Calculated properties

antiparallel bilayer of boron phosphide on MoS2 sliding from AbA Ba to AbA Cb stacking, site order bottom to top, uppercase = anion, coherently strained layers by LDA (remark: not checked against measurements) -> peak interlayer shear stress (out of AbA Cb stacking) 689 MPa
bilayer of MoSSe (Se-Mo-S from the bottom) on MoSe2 sliding from AbA BaB to AbA CbC stacking, site order bottom to top, uppercase = anion, coherently strained layers by LDA (remark: not checked against measurements) -> ideal interlayer shear strength for sliding from AbA BaB stacking 875 MPa
bilayer of WSSe (S-W-Se from the bottom) on MoSSe (Se-Mo-S from the bottom) sliding from AbA BcB to AbA CaC stacking, site order bottom to top, uppercase = anion, coherently strained layers by LDA (remark: not checked against measurements) -> ideal interlayer shear strength for sliding from AbA CaC stacking 665 MPa
a parallel bilayer of MoSe2 sliding from AbA BcB to AbA CaC stacking, at +2% biaxial strain, sites lettered from the bottom, anions in capitals by r2SCAN+rVV10 (remark: not checked against measurements) -> maximum shear stress along the interlayer sliding path 438 MPa, monolayer (1L) 2D stiffness C11 104.9 N/m, monolayer (1L) 2D stiffness C12 25.2 N/m
an antiparallel bilayer of PtS2 on HfS2 sliding from AbC AcB to AbC BaC stacking, sites lettered from the bottom, anions in capitals, strained to a common lattice by LDA (remark: not checked against measurements) -> peak interlayer shear stress (out of AbC AcB stacking) 458 MPa
180°-twisted (antiparallel) SnS2 bilayer whose stacking slides from AbC AcB to AbC BaC, +4% in-plane biaxial strain, sites labeled bottom to top, uppercase for anions and lowercase for cations by r2SCAN+rVV10 (remark: not checked against measurements) -> maximum shear stress along the interlayer sliding path 400 MPa, monolayer (1L) 2D stiffness C11 57.3 N/m, monolayer (1L) 2D stiffness C12 12.4 N/m
antiparallel bilayer of SnS2 on GaSe sliding from AbbA BaC to AbbA CbA stacking, site order bottom to top, uppercase = anion, coherently strained layers by r2SCAN+rVV10 (remark: not checked against measurements; the shear stress is rough) -> peak interlayer shear stress (out of AbbA BaC stacking) 307 MPa
bilayer of GaSe-type Ga2SSe (Se-Ga-Ga-S from the bottom) on H-MoTe2 sliding from AbA BaaB to AbA CbbC stacking, site order bottom to top, uppercase = anion, coherently strained layers by r2SCAN+rVV10 (remark: not checked against measurements; the shear stress is rough) -> peak interlayer shear stress (out of AbA BaaB stacking) 394 MPa
bilayer of α-In2Se3-type Ga2S3 (fourfold side down) sliding from AbBcA BcCaB to AbBcA CaAbC stacking, stacking written from the bottom layer up, anion sites capitalized by r2SCAN+rVV10 (remark: not checked against measurements; the shear stress is rough) -> peak interlayer shear stress (out of AbBcA BcCaB stacking) 314 MPa
2L MoS2 (R-type, AbA BcB → AbA CaC sliding), -2% in-plane biaxial strain, sites labeled bottom to top, uppercase for anions and lowercase for cations by r2SCAN+rVV10 (remark: not checked against measurements) -> maximum shear stress along the interlayer sliding path 446 MPa, monolayer (1L) 2D stiffness C11 166.6 N/m, monolayer (1L) 2D stiffness C12 40.2 N/m
an antiparallel bilayer of GaS on H-MoTe2 sliding from AbA BaaB to AbA CbbC stacking, sites lettered from the bottom, anions in capitals, strained to a common lattice by r2SCAN+rVV10 (remark: not checked against measurements; the shear stress is rough) -> peak interlayer shear stress (out of AbA BaaB stacking) 396 MPa
parallel HfSe2 (top)/GaSe (bottom) heterobilayer switched from AbbA BcA to AbbA CaB stacking by interlayer sliding, site order bottom to top, uppercase = anion, coherently strained layers by r2SCAN+rVV10 (remark: not checked against measurements; the shear stress is rough) -> peak interlayer shear stress (out of AbbA BcA stacking) 340 MPa
parallel bilayer of WSi2N4 on MoSi2N4 sliding from AbBcBbA BcCaCcB to AbBcBbA CaAbAaC stacking, site order bottom to top, uppercase = anion, coherently strained layers by LDA (remark: not checked against measurements) -> peak interlayer shear stress (out of AbBcBbA CaAbAaC stacking) 416 MPa
an antiparallel bilayer of GaSe sliding from AbbA BaaB to AbbA CbbC stacking, sites lettered from the bottom, anions in capitals by r2SCAN+rVV10 (remark: not checked against measurements; the shear stress is rough) -> peak interlayer shear stress (out of AbbA BaaB stacking) 273 MPa
a bilayer of MoSSe (S-Mo-Se from the bottom) on MoSSe (Se-Mo-S from the bottom) sliding from AbA BaB to AbA CbC stacking, sites lettered from the bottom, anions in capitals by r2SCAN+rVV10 (remark: not checked against measurements) -> ideal interlayer shear strength for sliding from AbA BaB stacking 481 MPa
bilayer α-In2Se3 (tetrahedral sides facing away from each other) sliding from AbBcA BaCcB to AbBcA CbAaC stacking, under 0.5 GPa of vertical compressive stress, atomic planes lettered upward, capitals mark anions by optB86b-vdW (remark: not checked against measurements; a layer's own planes slip at some shifts, so it may keep its form only by symmetry; sensitive to the choice of valence shells) -> maximum shear stress along the interlayer sliding path 465 MPa